{"compound": "Cr2P4O13", "space_group": "P2_1/c, No. 14", "method": "r2SCAN+U", "root-mean-square displacement of Cr along one axis at 298 K [Å]": 0.062, "root-mean-square displacement of P along one axis at 298 K [Å]": 0.064, "root-mean-square displacement of O along one axis at 298 K [Å]": 0.092}
{"compound": "K2Sn(OH)6", "space_group": "R-3", "method": "r²SCAN", "root-mean-square displacement of K along one axis at 298 K [Å]": 0.136, "root-mean-square displacement of Sn along one axis at 298 K [Å]": 0.097, "root-mean-square displacement of O along one axis at 298 K [Å]": 0.122, "root-mean-square displacement of H along one axis at 298 K [Å]": 0.162}
{"compound": "Lu3Ga5O12", "space_group": "Ia-3d", "method": "r²SCAN", "root-mean-square displacement of Lu along one axis at 298 K [Å]": 0.063, "root-mean-square displacement of Ga along one axis at 298 K [Å]": 0.061, "root-mean-square displacement of O along one axis at 298 K [Å]": 0.071}
{"compound": "YAlTiO5", "space_group": "Pbam, No. 55", "method": "r²SCAN", "root-mean-square displacement of Y along one axis at 298 K [Å]": 0.062, "root-mean-square displacement of Al along one axis at 298 K [Å]": 0.060, "root-mean-square displacement of Ti along one axis at 298 K [Å]": 0.056, "root-mean-square displacement of O along one axis at 298 K [Å]": 0.072}
{"compound": "sillimanite (Al2SiO5)", "method": "r²SCAN", "root-mean-square displacement of Al along one axis at 298 K [Å]": 0.060, "root-mean-square displacement of Si along one axis at 298 K [Å]": 0.057, "root-mean-square displacement of O along one axis at 298 K [Å]": 0.075}
{"compound": "Sr5Sn3", "space_group": "I4/mcm, No. 140", "method": "r²SCAN", "root-mean-square displacement of Sr along one axis at 298 K [Å]": 0.131, "root-mean-square displacement of Sn along one axis at 298 K [Å]": 0.114}
{"compound": "Ca2ZrTiSi2O10", "space_group": "P-1, No. 2", "method": "r²SCAN", "root-mean-square displacement of Ca along one axis at 298 K [Å]": 0.104, "root-mean-square displacement of Zr along one axis at 298 K [Å]": 0.065, "root-mean-square displacement of Ti along one axis at 298 K [Å]": 0.066, "root-mean-square displacement of Si along one axis at 298 K [Å]": 0.063, "root-mean-square displacement of O along one axis at 298 K [Å]": 0.082}
{"compound": "Sb4Se3S3", "space_group": "P2_1/m, No. 11", "method": "r2SCAN+rVV10", "root-mean-square displacement of Sb along one axis at 298 K [Å]": 0.130, "root-mean-square displacement of Se along one axis at 298 K [Å]": 0.118, "root-mean-square displacement of S along one axis at 298 K [Å]": 0.122}
{"compound": "Na3NiH5", "space_group": "Cmcm, No. 63", "method": "r²SCAN", "root-mean-square displacement of Na along one axis at 298 K [Å]": 0.145, "root-mean-square displacement of Ni along one axis at 298 K [Å]": 0.103, "root-mean-square displacement of H along one axis at 298 K [Å]": 0.223}
{"compound": "NiGeSe3", "space_group": "C2/m, No. 12", "method": "r2SCAN+rVV10", "root-mean-square displacement of Ni along one axis at 298 K [Å]": 0.113, "root-mean-square displacement of Ge along one axis at 298 K [Å]": 0.116, "root-mean-square displacement of Se along one axis at 298 K [Å]": 0.121}
{"compound": "BaMgP2O7", "space_group": "P2_1/c, No. 14", "method": "r²SCAN", "root-mean-square displacement of Ba along one axis at 298 K [Å]": 0.093, "root-mean-square displacement of Mg along one axis at 298 K [Å]": 0.086, "root-mean-square displacement of P along one axis at 298 K [Å]": 0.075, "root-mean-square displacement of O along one axis at 298 K [Å]": 0.104}
{"compound": "delafossite CuCoO2", "method": "r2SCAN+U", "root-mean-square displacement of Cu along one axis at 298 K [Å]": 0.086, "root-mean-square displacement of Co along one axis at 298 K [Å]": 0.051, "root-mean-square displacement of O along one axis at 298 K [Å]": 0.062}